DFT results

InAlS3 (R-3), Cd substituting for In, 12.5% Cd
functional: DFT (PBE)
remark: doubtful: the moment doesn't fit the electron count, so bands are partly filled on this k-mesh
theoretical largest spacing between adjacent energy levels near the Fermi level: 1.346 eV
theoretical HOMO-LUMO gap: 0.000 eV